Calculated properties

Task: estimate the r2SCAN meta-GGA result for a (111)-oriented half-Heusler TiPtSn surface [F4̄3m] (Sn termination above Pt, from the bulk band edges).
Answer: conduction band minimum below the vacuum level 3.51 eV

Q: What does HSE06 hybrid DFT give for a (110)-oriented ordered SrSe₀.₅S₀.₅ surface [P4/mmm] (Sr₂SeS termination above Sr₂SeS, from the bulk band edges)?
A: The conduction band minimum below the vacuum level is 1.91 eV.